DFT results

Ta4AlC3 (space group P63/mmc), interstitial B by r2SCAN → change in total magnetization of the cell upon insertion of one B atom 0.00 μ_B
Ba$_3$Zr$_2$O$_7$ (space group I4/mmm, no. 139), boron in an interstitial position by r2SCAN → change in total magnetization of the cell upon insertion of one B atom 1 μ_B
ScHf$_5$N$_6$ (space group C2/m, no. 12), boron in an interstitial position by r2SCAN → change in total magnetization of the cell upon insertion of one B atom 0.00 μ_B
V$_4$GaC$_3$ (space group P6$_3$/mmc, no. 194), boron in an interstitial position by r2SCAN → change in total magnetization of the cell upon insertion of one B atom 0.00 μ_B
HfZrN$_2$ (space group R$\bar{3}$m, no. 166), boron in an interstitial position by r2SCAN → change in total magnetization of the cell upon insertion of one B atom 0.00 μ_B
RbAg$_3$Al$_2$ (space group Cmcm, no. 63), boron in an interstitial position by r2SCAN → change in total magnetization of the cell upon insertion of one B atom 0.00 μ_B
Zr3NbC4 (space group R-3m), interstitial B by r2SCAN → change in total magnetization of the cell upon insertion of one B atom 0.00 μ_B
ScSi$_3$ (space group Cmcm, no. 63), boron in an interstitial position by r2SCAN → change in total magnetization of the cell upon insertion of one B atom 0.00 μ_B